Simulation summary

Calculations on Nb₅VGa₂ [P4̄m2] with r2SCAN yield a theoretical density of 8.10 g cm⁻³, an E_hull (compound itself excluded from the hull) of 68 meV atom⁻¹, an atomization energy per atom of 5.52 eV per atom and a DOS at the Fermi level of 1.12 per eV per atom.
With r2SCAN, we obtain for Ti2TaWC4 [P2/m] a volume per atom of 10.4 Å3/atom.